Calculations on ScMgRuAu in F-43m with r2SCAN meta-GGA yield a bulk modulus of 127 GPa.
Calculations on rhombohedral RbGa25Ge23Te24 in R3 with r²SCAN+rVV10 yield a net moment of 0.00 μB per atom.
Calculations on ScRu3C in Pm-3m with r2SCAN meta-GGA yield a net moment of 0.00 μB per atom.
Calculations on RhVO4 in P2/c with HSE06 hybrid DFT yield a calculated band gap of 0.71 eV.
With r2SCAN meta-GGA, we obtain for monoclinic rubidium strontium platinum oxide (Rb2SrPtO4) in P2/c a volume of 16.3 Å³ per atom.
Calculations on rhombohedral Sr2Sb2C6Se5 in R-3m with r²SCAN+rVV10 yield a shear modulus of 28 GPa and a Young's modulus of 72.4 GPa.
Calculations on trigonal cerium manganese oxide (CeMn2O6) in P-31m with r²SCAN+U (remark: the magnetic order is undecided) yield a net moment of 0.00 μB per atom.
Experiment gives CdS (F-43m) a density of 4.82 g/cm³ (cubic). With r2SCAN meta-GGA, we obtain for zincblende CdS in F-43m a density of 4.72 g/cm³ and an energy above competing phases of -413 meV/atom.
With r2SCAN meta-GGA, we obtain for rhombohedral Fe2(NH3)2O3 in R32 an energy of formation of -0.84 eV per atom.
Calculations on high-temperature Tl3PbBr5 with HSE06 hybrid DFT yield a calculated least direct gap of 3.50 eV.
With DFT (PBE), we obtain for double perovskite Sr2MgReO6 a calculated band gap of 0.00 eV.
Calculations on WO(PO4) in Pnma with r2SCAN meta-GGA (remark: the magnetic order is undecided) yield a largest atomic moment of 0.43 μB, a magnetisation of 0.12 T, a size of the spin polarisation at Fermi level of 97 % and a lead of parallel spins over the best other order of 3 meV per magnetic atom.
With DFT (PBE), we obtain for Ti2B2N in R-3m (no spin) a density of 4.86 g/cm³, a cohesive energy of 6.97 eV/atom and a states at Fermi level of 0.21 per eV per atom.
With r²SCAN0, we obtain for TlCaScF6 in F-43m a calculated least direct gap of 7.82 eV, a density of 4.33 g/cm³ and an energy above competing phases of 34 meV/atom.
With r²SCAN+rVV10, we obtain for CsCuSCl5 in C2/c (remark: the magnetic order is undecided) a largest atomic moment of 0.57 μB, a magnetisation of 0.00 T and a lead of parallel spins over the best other order of 0.0 meV per magnetic atom.
Calculations on orthorhombic intermetallic Cs3Ca2MgBi3 in Pmmn with HSE06 hybrid DFT yield a calculated band gap of 1.41 eV.